First-principles data

La4Ni3Sb8 (P-4m2) / r2SCAN+rVV10 / DOS at EF with SOC 0.61 per eV per atom
Ni3Pt4Zn2 (C2/m) / r2SCAN / DOS at EF with SOC 0.60 per eV per atom / spin-orbit-corrected cohesive energy E_coh 4.42 eV/atom
CaBePu2N4 (Cmcm) / r2SCAN / DOS at EF with SOC 0.16 per eV per atom
Cu2Au7 (P-31m) / r2SCAN / DOS at EF with SOC 0.29 per eV per atom